Crystal	Case	Functional	Remark	Activation barrier (from the adsorbed state) [eV]	Transition-state energy (relative to the separated reactants) [eV]	Reverse barrier (from the adsorbed products) [eV]	Overall barrier (largest rise from any state to a later one, desorption included) [eV]
α-cristobalite SiO2(101) surface with 4.9 single silanol groups/nm²	reaction O-H* + ZnMe2 → O-ZnMe* + CH4 (first ligand exchange), 1.63 nm² cell	HSE06-D3(BJ)//r2SCAN+rVV10	r2SCAN+rVV10 missed its lab check on barriers	0.65	0.11	1.53	0.65